Computed values

Formula, Symmetry, Case, Method, IP [eV]
KCuTe, P63/mmc, "(11-20) surface, 8.8 Å film", DFT (PBEsol), 4.13
(100)-oriented Rb4OBr2 surface, I4/mmm, 10.8 Å thin film, hybrid DFT (HSE06), 3.07
Ba3WO6, C2/m, "(010) surface, 9.1 Å film", HSE12, 6.01
MnBr2, P63mc, "sheet, 1 layer", DFT (LDA), 6.01
(010)-oriented Ba2AlSiP surface, P2_1/m, 17.3 Å thin film, optPBE-vdW, 3.14
(11-20)-oriented In3GaAsSb3 surface, R3m, 8.9 Å thin film, DFT (r2SCAN), 4.87
(001)-oriented pyroxene CaZnGe2O6 surface, -, 10.5 Å thin film, HISS, 8.00
Sb2S3, P-1, "sheet, 2-layer", HSE06+D3, 6.08